When P2/c ZnWO4(110) on P3121 Se(10-10) is calculated with r2SCAN+rVV10, the work of separation is 0.309 J/m², the shortest distance across is 2.57 Å and the interface dipole is 0.869 eV.
We ran r2SCAN+rVV10 on cubic CaO(100) deposited on cubic LiBr(100) and found that its work of separation is 0.412 J/m², its shortest distance across is 1.87 Å and its interface dipole is -0.654 eV.
We ran r2SCAN+rVV10 on R-3 CaPdF6(01-12) on I-42d CuGaS2(101) and found that its work of separation is 0.680 J/m², its shortest distance across is 1.88 Å and its interface dipole is 1.42 eV.
When FeB-type ZrGe(110) deposited on tetragonal MgSiAs2(110) is calculated with r2SCAN+rVV10 (remark: this method failed a lab check: work of separation), the work of separation is 1.38 J/m².
We ran r2SCAN+rVV10 on cubic LaH2(111) deposited on α-W(110) and found that its work of separation is 2.52 J/m², its shortest distance across is 1.87 Å and its contact potential is -2.46 eV.
When hexagonal Zr(0001) deposited on trigonal Si3N4(10-10) is calculated with r2SCAN+rVV10 (remark: this method failed a lab check: work of separation), the work of separation is 3.96 J/m².
We ran r2SCAN+rVV10 on P63/mmc BaAgP(0001) on C2/c MgGeO3(110) and found that its work of separation is 0.555 J/m², its shortest distance across is 2.78 Å and its interface dipole is -1.74 eV.
We ran r2SCAN+rVV10 on face-centered cubic Ag(100) deposited on NaCl-type NdN(100) (remark: this method failed a lab check: work of separation) and found that its work of separation is 1.14 J/m².
When monoclinic Ba2ZnO3(001) deposited on cubic GaAs(100) is calculated with r2SCAN+rVV10, the work of separation is 1.12 J/m², the shortest distance across is 1.85 Å and the interface dipole is -2.19 eV.
We ran r2SCAN+rVV10 on α-Al(111) deposited on Cu3Au-type NbIr3(111) and found that its work of separation is 4.97 J/m², its shortest distance across is 2.54 Å and its contact potential is -1.31 eV.
We ran r2SCAN+rVV10 on P63/mmc Re(10-11) on Fm-3m CoSi2(110), fit 4 and found that its work of separation is 4.72 J/m², its shortest distance across is 2.37 Å and its contact potential is 0.179 eV.
When face-centered cubic Pt(100) deposited on tetragonal WB(001) is calculated with r2SCAN+rVV10, the work of separation is 4.90 J/m², the shortest distance across is 2.07 Å and the contact potential is 1.18 eV.
When P-3m1 Sc2C(10-10) on I-43d Bi4Ge3O12(110) is calculated with r2SCAN+rVV10 (remark: this method failed a lab check: work of separation), the work of separation is 4.25 J/m².
We ran r2SCAN+rVV10 on cubic Laves phase MgCu2(110) deposited on B2 ThTe(110) and found that its work of separation is 2.30 J/m², its shortest distance across is 2.54 Å and its contact potential is 1.48 eV.
We ran r2SCAN+rVV10 on monoclinic V2O5(001) deposited on cubic PbF2(111) and found that its work of separation is 0.241 J/m², its shortest distance across is 3.00 Å and its interface dipole is 0.426 eV.
We ran r2SCAN+rVV10 on P3121 GeO2(10-10) on R-3m MgCN2(11-20), fit 2 and found that its work of separation is 1.19 J/m², its shortest distance across is 1.85 Å and its interface dipole is 2.14 eV.
We ran r2SCAN+rVV10 on R-3 CaSnO3(0001) on P63/mmc BaNiO3(10-10) and found that its work of separation is 1.38 J/m², its shortest distance across is 2.30 Å and its interface dipole is 0.593 eV.
We ran r2SCAN+rVV10 on cubic GaSb(110) deposited on half-Heusler DyNiSb(110) and found that its work of separation is 1.89 J/m², its shortest distance across is 2.64 Å and its interface dipole is 0.556 eV.
We ran r2SCAN+rVV10 on rhombohedral As(0001) deposited on α-W(100), lattice match 2 and found that its work of separation is 3.21 J/m², its shortest distance across is 2.42 Å and its contact potential is -0.0376 eV.
We ran r2SCAN+rVV10 on high-temperature BaGeO3(001) deposited on rhombohedral Sb2Te3(0001) and found that its work of separation is 0.279 J/m², its shortest distance across is 3.01 Å and its interface dipole is -0.305 eV.
When Pm-3m PbTiO3(110) on Ia-3 La2O3(110) is calculated with r2SCAN+rVV10, the work of separation is 1.83 J/m², the shortest distance across is 1.98 Å and the interface dipole is 2.27 eV.
We ran r2SCAN+rVV10 on rhombohedral RbErO2(0001) deposited on cubic InP(100), lattice match 2 and found that its work of separation is 0.312 J/m², its shortest distance across is 3.58 Å and its interface dipole is -2.12 eV.
We ran r2SCAN+rVV10 on Ni(111) on Li3PO4(110) (lithiophosphate structure) (remark: this method failed a lab check: a work of adhesion's change between two substrates) and found that its work of separation is 0.600 J/m², its work of adhesion (at most twice the metal's surface energy) is 0.596 J/m² and its contact angle is 139 degrees.
We ran r2SCAN+rVV10 on Fm-3m K2PdCl6(111) on P63/mmc MoSe2(0001) and found that its work of separation is 0.308 J/m², its shortest distance across is 3.64 Å and its interface dipole is 0.631 eV.
When tetragonal CuAl2(101) deposited on monoclinic Al2O3(100) is calculated with r2SCAN+rVV10 (remark: this method failed a lab check: work of separation), the work of separation is 0.351 J/m².
When cubic CrN(100) deposited on orthorhombic CaZrO3(010) is calculated with r2SCAN+rVV10, the work of separation is 2.22 J/m², the shortest distance across is 2.01 Å and the interface dipole is 0.436 eV.
We ran r2SCAN+rVV10 on orthorhombic CuSe2(101) deposited on L12 TmIn3(100) and found that its work of separation is 2.53 J/m², its shortest distance across is 2.61 Å and its contact potential is 1.71 eV.
We ran r2SCAN+rVV10 on double-layer Nb3RhSe8 (remark: this method failed a lab check: work of separation) and found that its work of separation is 0.356 J/m².
When α-W(111) deposited on hexagonal Co(0001) is calculated with r2SCAN+rVV10, the work of separation is 4.35 J/m², the shortest distance across is 2.46 Å and the contact potential is -0.764 eV.
We ran r2SCAN+rVV10 on B2 SmRh(110) deposited on hexagonal WC(10-10) and found that its work of separation is 3.69 J/m², its shortest distance across is 2.01 Å and its contact potential is -2.03 eV.
When Pd(111) bonded to B-type pentoxide-structured Nb2O5(100) is calculated with r2SCAN+rVV10 (remark: this method failed a lab check: a work of adhesion's change between two substrates), the work of separation is 1.06 J/m², the work of adhesion (at most twice the metal's surface energy) is 1.06 J/m² and the contact angle is 116 degrees.
We ran r2SCAN+rVV10 on orthorhombic GeSe(100) deposited on cubic InSb(110) and found that its work of separation is 0.273 J/m², its shortest distance across is 3.14 Å and its interface dipole is 0.246 eV.